Formula & Symmetry & System & Method & Remark & Formation energy [eV] \\
\hline
V$_2$Ru$_5$Ir & Amm2, orthorhombic & neutral Ru on the vanadium site (site 2 of 2), vs. pure elements, 32 atoms/cell & LDA & doubtful: it includes the strain energy of another functional's geometry & 0.37 \\
ordered Hg$_{0.4}$Zn$_{0.6}$Se & Cm, monoclinic & neutral Zn on the Hg site, vs. pure elements, 30 atoms/cell & SevenNet-l3i5 (machine-learned potential) & - & -0.99 \\
IrCoNi$_2$Al$_4$ & I4mm, tetragonal & neutral Ni-site vacancy (14-fold site), vs. pure elements, 32 atoms/cell & HSE06 & doubtful: it includes the strain energy of another functional's geometry & -1.43 \\
MgPt6Sn & P4/mmm & neutral Sn vacancy, 32-atom cell, from the pure elements & r2SCAN+SOC & - & 2.57 \\
BaMo$_2$F$_8$ & Immm, orthorhombic & neutral Cu interstitial, vs. pure elements, 33 atoms/cell & mBEEF & not the ground state; doubtful: it includes the strain energy of another functional's geometry & 3.33 \\
Zr2In9 & P-3 & neutral In vacancy (10-fold site), 33-atom cell, In-rich & PET-OMat-S (machine-learned potential) & - & 0.54 \\
HfZrCu6 & Pmm2 & neutral Cu vacancy (site 4 of 4), 32-atom cell, from the pure elements & r²SCAN & - & 0.91 \\
copper aluminum telluride (CuAlTe$_2$) & - & neutral Al-site vacancy in a sheet, vs. pure elements, 36 atoms/cell & PBEsol & doubtful & 1.76 \\